DFT results

Calculations on Si: the Si(001) surface with 1 B, 1 Cl and 2 Si added, structure 66f61f with PBEsol yield an energy referenced to the starting point of 1.06 eV.